Computed values

1. cubic boron nitride, defect pair of a carbon-on-boron substitution and a boron vacancy defect, charge -1, spin 1/2, about Cs symmetry, nucleus: B with 4 N at 1.48 to 1.60 Å, 3.05 Å from the atom with the most spin, mean of 2 alike: HSE quadrupole coupling eQVzz/h of ¹¹B -1.22 MHz, field-gradient asymmetry η 0.09, net spin on the atom (in its Voronoi cell) -0.002 electrons, net s spin on the atom (in its PAW sphere) -0.001 electrons, net p spin on the atom (in its PAW sphere) -0.002 electrons